## Rh in Fm-3m, cleavage through a sheet of interstitial H in the (111) plane, 8.0 H per nm² or 1 per 2 primitive cells of the plane, neutral cell, cut between atomic planes 2.19 Å apart
r²SCAN results
rigid decohesion energy at an opening of 0.25 Å: 0.375 J/m²
rigid decohesion energy at an opening of 0.45 Å: 0.931 J/m²
rigid decohesion energy at an opening of 0.65 Å: 1.499 J/m²
rigid decohesion energy at an opening of 0.9 Å: 2.114 J/m²
rigid decohesion energy at an opening of 1.4 Å: 2.930 J/m²
rigid decohesion energy at an opening of 2.2 Å: 3.470 J/m²

## bare (110)-oriented Mo, band of the in-plane vibration of H bonded to three Mo (mixed with the up-and-down vibration of H bonded to three Mo; the higher in wavenumber of 2 such; one mode per cell) at the reacting site after the step aniline → NHPh* + H* (aniline dissociates at a bond to H), cell area 1.1 nm²
rev-vdW-DF2 results
remark: not checked against measurements; the product may have lower forms
per-cell infrared absorption intensity for light polarized normal to the surface: 0.0 km/mol

## interstitial O2 in amorphous Ga-Zn-O (Ga:Zn = 5:1), in charge state 0, as molecular O2 with triplet spin and no metal–oxygen bonds
r²SCAN results
remark: a learned potential made the glass
length of the O-O bond: 1.208 Å
maximum harmonic wavenumber ν̃_max of the defect atoms, host held fixed: 1548 1/cm

## Fe_6 cluster on α-cristobalite SiO2(101) functionalized with F at 4.9 per nm²
r2SCAN+rVV10 results
remark: this method missed its lab check; reactions weren't searched for, so a lower one may exist
energy of the surface-bond-breaking configuration relative to the lowest-energy intact configuration: 0.05 eV